Formula; Symmetry; Theory; Result
BaGeB2S6; P1; r²SCAN; "root mean square displacement (RMSD) of B along the crystallographic a axis at 298 K 0.085 Å; √⟨u_b²⟩ of B at 298 K 0.090 Å; u_rms of B along c at 298 K 0.090 Å; root mean square displacement (RMSD) of S along the crystallographic a axis at 298 K 0.088 Å; √⟨u_b²⟩ of S at 298 K 0.092 Å; u_rms of S along c at 298 K 0.089 Å"
BaAg2SiSeS3; P1; r²SCAN; "root mean square displacement (RMSD) of S along the crystallographic a axis at 298 K 0.110 Å; √⟨u_b²⟩ of S at 298 K 0.115 Å; u_rms of S along c at 298 K 0.112 Å"
CaZrSi2O7; C2; r²SCAN; "root mean square displacement (RMSD) of Si along the crystallographic a axis at 298 K 0.061 Å; √⟨u_b²⟩ of Si at 298 K 0.067 Å; u_rms of Si along c at 298 K 0.062 Å; root mean square displacement (RMSD) of O along the crystallographic a axis at 298 K 0.086 Å; √⟨u_b²⟩ of O at 298 K 0.086 Å; u_rms of O along c at 298 K 0.089 Å"
Ag2CdSiSe2S2; C2; r²SCAN; "root mean square displacement (RMSD) of Si along the crystallographic a axis at 298 K 0.108 Å; √⟨u_b²⟩ of Si at 298 K 0.103 Å; u_rms of Si along c at 298 K 0.103 Å; root mean square displacement (RMSD) of Se along the crystallographic a axis at 298 K 0.137 Å; √⟨u_b²⟩ of Se at 298 K 0.146 Å; u_rms of Se along c at 298 K 0.143 Å"
BaAg2SiSe2S2; C2; r2SCAN+rVV10; "root mean square displacement (RMSD) of Si along the crystallographic a axis at 298 K 0.095 Å; √⟨u_b²⟩ of Si at 298 K 0.102 Å; u_rms of Si along c at 298 K 0.094 Å; root mean square displacement (RMSD) of Se along the crystallographic a axis at 298 K 0.117 Å; √⟨u_b²⟩ of Se at 298 K 0.121 Å; u_rms of Se along c at 298 K 0.105 Å"
MgPSeS2; C2/m; r2SCAN+rVV10; "root mean square displacement (RMSD) of Se along the crystallographic a axis at 298 K 0.089 Å; √⟨u_b²⟩ of Se at 298 K 0.110 Å; u_rms of Se along c at 298 K 0.110 Å; root mean square displacement (RMSD) of S along the crystallographic a axis at 298 K 0.104 Å; √⟨u_b²⟩ of S at 298 K 0.094 Å; u_rms of S along c at 298 K 0.121 Å"
Mg2CrWO6; P1; r2SCAN+U; "root mean square displacement (RMSD) of Mg along the crystallographic a axis at 298 K 0.069 Å; √⟨u_b²⟩ of Mg at 298 K 0.069 Å; u_rms of Mg along c at 298 K 0.073 Å; root mean square displacement (RMSD) of Cr along the crystallographic a axis at 298 K 0.054 Å; √⟨u_b²⟩ of Cr at 298 K 0.054 Å; u_rms of Cr along c at 298 K 0.055 Å"
MnGaSe3; Cmc21; r2SCAN+rVV10; "root mean square displacement (RMSD) of Se along the crystallographic a axis at 298 K 0.108 Å; √⟨u_b²⟩ of Se at 298 K 0.117 Å; u_rms of Se along c at 298 K 0.106 Å"
FeSi4P4; P1; r²SCAN; "root mean square displacement (RMSD) of P along the crystallographic a axis at 298 K 0.064 Å; √⟨u_b²⟩ of P at 298 K 0.064 Å; u_rms of P along c at 298 K 0.064 Å"
Cu2GaAlSe2S2; C2; r²SCAN; "root mean square displacement (RMSD) of S along the crystallographic a axis at 298 K 0.090 Å; √⟨u_b²⟩ of S at 298 K 0.092 Å; u_rms of S along c at 298 K 0.089 Å"
Zn2TeSe; P3m1; r2SCAN+rVV10; "u_rms of Zn along c at 298 K 0.118 Å; Zn RMS displacement ⊥ c at 298 K 0.122 Å; u_rms of Te along c at 298 K 0.100 Å; Te RMS displacement ⊥ c at 298 K 0.110 Å; u_rms of Se along c at 298 K 0.101 Å; Se RMS displacement ⊥ c at 298 K 0.103 Å"
SiPN3; P21; r²SCAN; "root mean square displacement (RMSD) of N along the crystallographic a axis at 298 K 0.068 Å; √⟨u_b²⟩ of N at 298 K 0.067 Å; u_rms of N along c at 298 K 0.065 Å"
NbO2I; Pnma; r2SCAN+rVV10; "root mean square displacement (RMSD) of I along the crystallographic a axis at 298 K 0.092 Å; √⟨u_b²⟩ of I at 298 K 0.096 Å; u_rms of I along c at 298 K 0.114 Å"
SrPtWO6; P312; r²SCAN; "u_rms of O along c at 298 K 0.102 Å; O RMS displacement ⊥ c at 298 K 0.090 Å"
YInBr6; C2; r2SCAN+rVV10; "root mean square displacement (RMSD) of Y along the crystallographic a axis at 298 K 0.135 Å; √⟨u_b²⟩ of Y at 298 K 0.133 Å; u_rms of Y along c at 298 K 0.171 Å; root mean square displacement (RMSD) of In along the crystallographic a axis at 298 K 0.137 Å; √⟨u_b²⟩ of In at 298 K 0.135 Å; u_rms of In along c at 298 K 0.150 Å"
aluminium sulfide; Cc; r²SCAN; "root mean square displacement (RMSD) of Al along the crystallographic a axis at 298 K 0.097 Å; √⟨u_b²⟩ of Al at 298 K 0.097 Å; u_rms of Al along c at 298 K 0.092 Å; √⟨u_b²⟩ of S at 298 K 0.103 Å; u_rms of S along c at 298 K 0.106 Å"